Simulation summary

* TiO2 (space group P42/mnm), rutile-type structure, in shear on (010) along [001], other stresses relaxed: DFT (r2SCAN) elastic strain energy per atom at a shear strain of 1.4% 0.8 meV atom⁻¹
* O vacancy with added N near the amorphous SiO$_{2}$/amorphous InGaZnO$_{4}$ interface (model 2), 0.5 Å into the amorphous InGaZnO4 from interface 1: hybrid DFT (HSE06) (remark: one site in one model; includes a wider rearrangement of the stack; a lower structure may be missing; an unsure charge correction; not checked against measurements) defect passivation energy, N$_{2}$ molecule reference, mid-gap Fermi level of amorphous InGaZnO$_{4}$ (negative = energy released) 1.40 eV, passivation reaction energy at the midgap Fermi level of amorphous InGaZnO$_{4}$, NH$_{3}$ consumed and 3/2 H$_{2}$ formed (negative if exothermic) 2.51 eV
* Si vacancy near the SiO$_{2}$/Si$_{0.75}$Ge$_{0.25}$(110) interface (Si$_{0.75}$Ge$_{0.25}$ strained to Si), 2.9 Å into the Si0.75Ge0.25 from interface 1: hybrid DFT (HSE06) (remark: one site in one model; includes a wider rearrangement of the stack; its rebonding leaves an atom further out short of a bond; this method missed its lab check) defect transition level (0/-2) above E$_{V}$ of Si$_{0.75}$Ge$_{0.25}$ 0.74 eV
* non-crystalline Ga-Zn oxide of metal composition Ga:Zn = 1:2, O atom (neighbours Zn at 1.80 Å (which has 3 O), Ga at 1.89 Å (4 O), Zn at 1.99 Å (5 O), Zn at 2.16 Å (4 O); 3.59 Å from the defect) at an O vacancy (charge +2; the missing O was bonded to 1 Ga and 3 Zn; nearest metals Zn at 2.5 Å, Zn at 2.7 Å, Zn at 2.8 Å, Zn at 2.9 Å and Ga at 3.0 Å): LAK ΔSCF on r²SCAN geometries (remark: not checked against measurements; a learned potential made the glass; includes a lasting rearrangement of the glass; without the cell's charged background, about 0.2 eV higher per unit of positive charge) ΔBE(O 1s) relative to the O mean in the defect-free film -0.01 eV
* bare NiSi(010), in the setting Pnma, whose b is the shortest axis, C atom (bonded to 3 H and Si; one of 2 alike) of intact adsorbed SiMe2Cl2, coverage 0.89 per nm²: r²SCAN on r²SCAN+rVV10 geometries (remark: the thin slab distorts; the surface is metastable, as it has a lower form; at best metastable, as a reacted form is lower) ground-state Bader charge of C -0.84 e, spread of the C 1s initial-state shifts across like atoms (highest minus lowest) 0.23 eV
* pristine bixbyite-type Y$_{2}$O$_{3}$(111), O atom (in CHO2; bonded to C, and to Y of the surface) of reacted HCOOH (split into CHO2 (on Y) and H (on O)), coverage 0.52 per nm²: PBEsol ΔSCF on r²SCAN+rVV10 geometries (remark: not checked against measurements; other products may be lower; less sure, as electrons probably drifted into a level that the hole pulls down) O 1s binding energy shift relative to O bonded to C in gas-phase HCOOH -1.84 eV
* HfO2 (space group Pca21), Mg on Hf's site next to Sc on Hf's site, charge 0, spin 1/2, about C1 symmetry, nucleus: Mg with 7 O at 1.98 to 2.43 Å, part of the defect, 2.43 Å from the atom with the most spin: DD-PBE0 on HSE06 geometries (remark: a lower, rearranged state exists; the electron may be partly the host's own; the isotropic part lacks core polarization) isotropic hyperfine constant a(²⁵Mg) 0.92 MHz, axial component b of the ²⁵Mg hyperfine tensor (A$_{∥}$ = A$_{iso}$ + 2b) -0.24 MHz
* α-cristobalite SiO2(101) with 4.9 single silanols per nm², reaction O-SiH(NMe2)2* + NH3 → O-SiH(NH2)(NMe2)* + HNMe2 (co-reactant's ligand exchange; following O-H* + SiH(NMe2)3 → O-SiH(NMe2)2* + HNMe2; the grafted Si is bonded to one O of the surface), 1.63 nm² cell: HSE06-D3(BJ)//r²SCAN+rVV10 (remark: r2SCAN+rVV10 missed its lab check on barriers; a higher saddle may lie on the way; the saddle covers only a later part of the step; the saddle may be that of another motion) E$_{a}$, largest rise from a local minimum to a saddle point 0.71 eV, energy of the transition state above the separated reactants 0.01 eV